DFT results

* Fe3Ge (Pmmn): r2SCAN meta-GGA width of hyperbolic range 0.00 eV, mean interband ε2 from 800 to 2500 nm 39
* rhombohedral Ca2Pd3Sb (R-3m): r2SCAN meta-GGA width of hyperbolic range 0.00 eV, mean interband ε2 from 800 to 2500 nm 35
* monoclinic Ta9Nb2 (C2/m): r2SCAN meta-GGA width of hyperbolic range 0.00 eV, mean interband ε2 from 800 to 2500 nm 9.3
* tetragonal Y5CSe4 (I4/m): r2SCAN meta-GGA width of hyperbolic range 0.00 eV, mean interband ε2 from 800 to 2500 nm 5.0
* Pd2ZnBi (P4/mmm): r2SCAN meta-GGA width of hyperbolic range 0.00 eV, mean interband ε2 from 800 to 2500 nm 34
* orthorhombic MgAg2Ga4 (Imm2): r2SCAN meta-GGA width of hyperbolic range 0.00 eV, mean interband ε2 from 800 to 2500 nm 44
* Ta2V3Sn (P63/mmc): r2SCAN meta-GGA width of hyperbolic range 0.00 eV, mean interband ε2 from 800 to 2500 nm 43
* tetragonal MgRh5Al4 (P4/mmm): r2SCAN meta-GGA width of hyperbolic range 0.00 eV, mean interband ε2 from 800 to 2500 nm 24